HfTiAu2 (P4mm), at 5 GPa by GGA-PBEsol => density of states within about 0.2 eV of the Fermi energy 0.499 states/eV per atom, ⟨v_F⟩ 4.470 10⁵ m/s